Relaxed structures from a DFT study of these cases, among others:
- a bilayer of ZrSSe (S-Zr-Se from the bottom) on PtSe2 in AbC AbC stacking; sites lettered from the bottom, anions in capitals, strained to a common lattice
- a bilayer of ZrSSe (S-Zr-Se from the bottom) on PtSe2 in AbC BcA stacking; sites lettered from the bottom, anions in capitals, strained to a common lattice
- a bilayer of ZrSSe (S-Zr-Se from the bottom) on PtSe2 midway between AbC AbC and AbC BcA stacking; sites lettered from the bottom, anions in capitals, strained to a common lattice
- a bilayer of ZrSSe (S-Zr-Se from the bottom) on PtSe2 in AbC CaB stacking; sites lettered from the bottom, anions in capitals, strained to a common lattice
- a bilayer of ZrSSe (S-Zr-Se from the bottom) on PtSe2 sliding from AbC AbC to AbC BcA stacking; sites lettered from the bottom, anions in capitals, strained to a common lattice
- a bilayer of ZrSSe (S-Zr-Se from the bottom) on PtSe2 with its upper layer shifted 1/6 of the cell's long diagonal from AbC CaB stacking; sites lettered from the bottom, anions in capitals, strained to a common lattice
- a bilayer of ZrSSe (S-Zr-Se from the bottom) on PtSe2 with its upper layer shifted 5/12 of the cell's long diagonal from AbC CaB stacking; sites lettered from the bottom, anions in capitals, strained to a common lattice
- a bilayer of ZrSSe (S-Zr-Se from the bottom) on PtSe2 with its upper layer shifted 7/12 of the cell's long diagonal from AbC CaB stacking; sites lettered from the bottom, anions in capitals, strained to a common lattice

They can include metastable forms, forms that only their symmetry keeps from distorting, and reference structures, such as a clean host or a free molecule. Many lattices were held, and may come from another functional.

A free-standing sheet (1 Pt, 1 S, 3 Se and 1 Zr atoms), relaxed in r2SCAN+rVV10:
6
Lattice="3.2119 -1.8544 0 3.2119 1.8544 0 0 0 23" pbc="T T F"
Se 0 0 6.834
Pt 2.141 0 8.149
Se 4.283 0 9.464
S 4.283 0 13.136
Zr 0 0 14.536
Se 2.141 0 16.167

A free-standing sheet (1 Pt, 1 S, 3 Se and 1 Zr atoms), relaxed in r2SCAN+rVV10 with the layers' lateral shift held:
6
Lattice="3.2119 -1.8544 0 3.2119 1.8544 0 0 0 23" pbc="T T F"
Se 0.001 0 6.971
Pt 2.143 0 8.287
Se 4.279 0 9.601
S 5.357 0 12.998
Zr 1.068 0 14.399
Se 3.21 0 16.029

A free-standing sheet (1 Pt, 1 S, 3 Se and 1 Zr atoms), relaxed in r2SCAN+rVV10:
6
Lattice="3.2119 -1.8544 0 3.2119 1.8544 0 0 0 23" pbc="T T F"
Se 0 0 7.176
Pt 2.141 0 8.494
Se 4.283 0 9.803
S 0 0 12.791
Zr 2.141 0 14.196
Se 4.283 0 15.825

A free-standing sheet (1 Pt, 1 S, 3 Se and 1 Zr atoms), relaxed in r2SCAN+rVV10 with the layers' lateral shift held:
6
Lattice="3.2119 -1.8544 0 3.2119 1.8544 0 0 0 23" pbc="T T F"
Se -0.001 0 7.132
Pt 2.14 0 8.449
Se 4.285 0 9.76
S 0.534 0 12.836
Zr 2.675 0 14.239
Se 4.82 0 15.869

A free-standing sheet (1 Pt, 1 S, 3 Se and 1 Zr atoms), relaxed in r2SCAN+rVV10 with the layers' lateral shift held:
6
Lattice="3.2119 -1.8544 0 3.2119 1.8544 0 0 0 23" pbc="T T F"
Se 0 0 7.084
Pt 2.14 0 8.4
Se 4.284 0 9.713
S 1.071 0 12.885
Zr 3.208 0 14.287
Se 5.356 0 15.917

A free-standing sheet (1 Pt, 1 S, 3 Se and 1 Zr atoms), relaxed in r2SCAN+rVV10 with the layers' lateral shift held:
6
Lattice="3.2119 -1.8544 0 3.2119 1.8544 0 0 0 23" pbc="T T F"
Se 0.001 0 7.089
Pt 2.141 0 8.405
Se 4.282 0 9.719
S 1.608 0 12.88
Zr 3.743 0 14.281
Se 5.89 0 15.911

A free-standing sheet (1 Pt, 1 S, 3 Se and 1 Zr atoms), relaxed in r2SCAN+rVV10:
6
Lattice="3.2119 -1.8544 0 3.2119 1.8544 0 0 0 23" pbc="T T F"
Se 0 0 7.113
Pt 2.141 0 8.429
Se 4.283 0 9.743
S 2.141 0 12.856
Zr 4.283 0 14.257
Se 0 0 15.887

A free-standing sheet (1 Pt, 1 S, 3 Se and 1 Zr atoms), relaxed in r2SCAN+rVV10 with the layers' lateral shift held:
6
Lattice="3.2119 -1.8544 0 3.2119 1.8544 0 0 0 23" pbc="T T F"
Se 6.422 0 6.962
Pt 2.14 0 8.277
Se 4.285 0 9.591
S 3.207 0 13.008
Zr 5.358 0 14.409
Se 1.07 0 16.039

A free-standing sheet (1 Pt, 1 S, 3 Se and 1 Zr atoms), relaxed in rev-vdW-DF2:
6
Lattice="3.2154 -1.8564 0 3.2154 1.8564 0 0 0 23" pbc="T T F"
Se 0 0 6.866
Pt 2.144 0 8.197
Se 4.287 0 9.528
S 4.287 0 13.087
Zr 0 0 14.489
Se 2.144 0 16.134

A free-standing sheet (1 Pt, 1 S, 3 Se and 1 Zr atoms), relaxed in rev-vdW-DF2 with the layers' lateral shift held:
6
Lattice="3.2154 -1.8564 0 3.2154 1.8564 0 0 0 23" pbc="T T F"
Se 0.001 0 6.998
Pt 2.145 0 8.329
Se 4.284 0 9.659
S 5.363 0 12.955
Zr 1.069 0 14.358
Se 3.214 0 16.003

A free-standing sheet (1 Pt, 1 S, 3 Se and 1 Zr atoms), relaxed in rev-vdW-DF2:
6
Lattice="3.2154 -1.8564 0 3.2154 1.8564 0 0 0 23" pbc="T T F"
Se 0 0 7.208
Pt 2.144 0 8.542
Se 4.287 0 9.866
S 0 0 12.741
Zr 2.144 0 14.151
Se 4.287 0 15.794

A free-standing sheet (1 Pt, 1 S, 3 Se and 1 Zr atoms), relaxed in rev-vdW-DF2 with the layers' lateral shift held:
6
Lattice="3.2154 -1.8564 0 3.2154 1.8564 0 0 0 23" pbc="T T F"
Se 0 0 7.162
Pt 2.142 0 8.496
Se 4.289 0 9.822
S 0.535 0 12.788
Zr 2.676 0 14.195
Se 4.827 0 15.839

A free-standing sheet (1 Pt, 1 S, 3 Se and 1 Zr atoms), relaxed in rev-vdW-DF2 with the layers' lateral shift held:
6
Lattice="3.2154 -1.8564 0 3.2154 1.8564 0 0 0 23" pbc="T T F"
Se 0 0 7.112
Pt 2.142 0 8.445
Se 4.288 0 9.773
S 1.074 0 12.84
Zr 3.208 0 14.244
Se 5.364 0 15.889

A free-standing sheet (1 Pt, 1 S, 3 Se and 1 Zr atoms), relaxed in rev-vdW-DF2 with the layers' lateral shift held:
6
Lattice="3.2154 -1.8564 0 3.2154 1.8564 0 0 0 23" pbc="T T F"
Se 0.001 0 7.114
Pt 2.143 0 8.446
Se 4.287 0 9.776
S 1.611 0 12.839
Zr 3.745 0 14.241
Se 5.898 0 15.886

A free-standing sheet (1 Pt, 1 S, 3 Se and 1 Zr atoms), relaxed in rev-vdW-DF2:
6
Lattice="3.2154 -1.8564 0 3.2154 1.8564 0 0 0 23" pbc="T T F"
Se 0 0 7.132
Pt 2.144 0 8.463
Se 4.287 0 9.793
S 2.144 0 12.822
Zr 4.287 0 14.224
Se 0 0 15.869

A free-standing sheet (1 Pt, 1 S, 3 Se and 1 Zr atoms), relaxed in rev-vdW-DF2 with the layers' lateral shift held:
6
Lattice="3.2154 -1.8564 0 3.2154 1.8564 0 0 0 23" pbc="T T F"
Se 6.429 0 6.985
Pt 2.143 0 8.316
Se 4.29 0 9.646
S 3.21 0 12.968
Zr 5.367 0 14.371
Se 1.069 0 16.016

A free-standing sheet (1 Pt, 1 S, 3 Se and 1 Zr atoms), relaxed in optB86b-vdW:
6
Lattice="3.212 -1.8544 0 3.212 1.8544 0 0 0 23" pbc="T T F"
Se 0 0 6.863
Pt 2.141 0 8.196
Se 4.283 0 9.528
S 4.283 0 13.087
Zr 0 0 14.49
Se 2.141 0 16.137

A free-standing sheet (1 Pt, 1 S, 3 Se and 1 Zr atoms), relaxed in optB86b-vdW with the layers' lateral shift held:
6
Lattice="3.212 -1.8544 0 3.212 1.8544 0 0 0 23" pbc="T T F"
Se 0.001 0 6.993
Pt 2.143 0 8.327
Se 4.279 0 9.658
S 5.357 0 12.956
Zr 1.068 0 14.361
Se 3.211 0 16.007

A free-standing sheet (1 Pt, 1 S, 3 Se and 1 Zr atoms), relaxed in optB86b-vdW:
6
Lattice="3.212 -1.8544 0 3.212 1.8544 0 0 0 23" pbc="T T F"
Se 0 0 7.202
Pt 2.141 0 8.537
Se 4.283 0 9.863
S 0 0 12.744
Zr 2.141 0 14.155
Se 4.283 0 15.8

A free-standing sheet (1 Pt, 1 S, 3 Se and 1 Zr atoms), relaxed in optB86b-vdW with the layers' lateral shift held:
6
Lattice="3.212 -1.8544 0 3.212 1.8544 0 0 0 23" pbc="T T F"
Se 0 0 7.156
Pt 2.14 0 8.491
Se 4.285 0 9.819
S 0.535 0 12.791
Zr 2.673 0 14.2
Se 4.822 0 15.845

A free-standing sheet (1 Pt, 1 S, 3 Se and 1 Zr atoms), relaxed in optB86b-vdW with the layers' lateral shift held:
6
Lattice="3.212 -1.8544 0 3.212 1.8544 0 0 0 23" pbc="T T F"
Se 0 0 7.107
Pt 2.14 0 8.441
Se 4.283 0 9.771
S 1.072 0 12.841
Zr 3.205 0 14.247
Se 5.358 0 15.893

A free-standing sheet (1 Pt, 1 S, 3 Se and 1 Zr atoms), relaxed in optB86b-vdW with the layers' lateral shift held:
6
Lattice="3.212 -1.8544 0 3.212 1.8544 0 0 0 23" pbc="T T F"
Se 0.001 0 7.11
Pt 2.141 0 8.442
Se 4.282 0 9.774
S 1.609 0 12.84
Zr 3.741 0 14.245
Se 5.892 0 15.891

A free-standing sheet (1 Pt, 1 S, 3 Se and 1 Zr atoms), relaxed in optB86b-vdW:
6
Lattice="3.212 -1.8544 0 3.212 1.8544 0 0 0 23" pbc="T T F"
Se 0 0 7.127
Pt 2.141 0 8.46
Se 4.283 0 9.791
S 2.141 0 12.823
Zr 4.283 0 14.227
Se 0 0 15.873

A free-standing sheet (1 Pt, 1 S, 3 Se and 1 Zr atoms), relaxed in optB86b-vdW with the layers' lateral shift held:
6
Lattice="3.212 -1.8544 0 3.212 1.8544 0 0 0 23" pbc="T T F"
Se 6.422 0 6.982
Pt 2.14 0 8.314
Se 4.285 0 9.646
S 3.207 0 12.968
Zr 5.36 0 14.373
Se 1.069 0 16.019

A free-standing sheet (1 Pt, 1 S, 3 Se and 1 Zr atoms), relaxed in LDA:
6
Lattice="3.1768 -1.8341 0 3.1768 1.8341 0 0 0 23" pbc="T T F"
Se 0 0 6.968
Pt 2.118 0 8.27
Se 4.236 0 9.572
S 4.236 0 13.022
Zr 0 0 14.409
Se 2.118 0 16.033

A free-standing sheet (1 Pt, 1 S, 3 Se and 1 Zr atoms), relaxed in LDA with the layers' lateral shift held:
6
Lattice="3.1768 -1.8341 0 3.1768 1.8341 0 0 0 23" pbc="T T F"
Se 0 0 7.104
Pt 2.12 0 8.407
Se 4.234 0 9.708
S 5.297 0 12.884
Zr 1.057 0 14.273
Se 3.176 0 15.897

A free-standing sheet (1 Pt, 1 S, 3 Se and 1 Zr atoms), relaxed in LDA:
6
Lattice="3.1768 -1.8341 0 3.1768 1.8341 0 0 0 23" pbc="T T F"
Se 0 0 7.335
Pt 2.118 0 8.641
Se 4.236 0 9.937
S 0 0 12.646
Zr 2.118 0 14.046
Se 4.236 0 15.668

A free-standing sheet (1 Pt, 1 S, 3 Se and 1 Zr atoms), relaxed in LDA with the layers' lateral shift held:
6
Lattice="3.1768 -1.8341 0 3.1768 1.8341 0 0 0 23" pbc="T T F"
Se 0 0 7.287
Pt 2.116 0 8.591
Se 4.238 0 9.89
S 0.53 0 12.697
Zr 2.641 0 14.093
Se 4.771 0 15.715

A free-standing sheet (1 Pt, 1 S, 3 Se and 1 Zr atoms), relaxed in LDA with the layers' lateral shift held:
6
Lattice="3.1768 -1.8341 0 3.1768 1.8341 0 0 0 23" pbc="T T F"
Se 0.001 0 7.23
Pt 2.116 0 8.533
Se 4.236 0 9.834
S 1.061 0 12.757
Zr 3.167 0 14.148
Se 5.302 0 15.772

A free-standing sheet (1 Pt, 1 S, 3 Se and 1 Zr atoms), relaxed in LDA with the layers' lateral shift held:
6
Lattice="3.1768 -1.8341 0 3.1768 1.8341 0 0 0 23" pbc="T T F"
Se 0.001 0 7.226
Pt 2.117 0 8.529
Se 4.235 0 9.831
S 1.592 0 12.763
Zr 3.697 0 14.151
Se 5.83 0 15.774

A free-standing sheet (1 Pt, 1 S, 3 Se and 1 Zr atoms), relaxed in LDA:
6
Lattice="3.1768 -1.8341 0 3.1768 1.8341 0 0 0 23" pbc="T T F"
Se 0 0 7.245
Pt 2.118 0 8.547
Se 4.236 0 9.85
S 2.118 0 12.745
Zr 4.236 0 14.132
Se 0 0 15.756

A free-standing sheet (1 Pt, 1 S, 3 Se and 1 Zr atoms), relaxed in LDA with the layers' lateral shift held:
6
Lattice="3.1768 -1.8341 0 3.1768 1.8341 0 0 0 23" pbc="T T F"
Se 6.353 0 7.09
Pt 2.117 0 8.392
Se 4.238 0 9.694
S 3.172 0 12.899
Zr 5.303 0 14.288
Se 1.055 0 15.911

A free-standing sheet (1 Pt, 1 S, 3 Se and 1 Zr atoms), relaxed in r2SCAN+rVV10 with the layers' lateral shift held:
6
Lattice="3.2119 -1.8544 0 3.2119 1.8544 0 0 0 23" pbc="T T F"
Se 3.212 1.852 7.04
Pt 2.14 -0.002 8.355
Se 4.283 0.004 9.669
S 1.072 0.459 12.929
Zr 3.208 0.466 14.33
Se 5.356 0.466 15.96
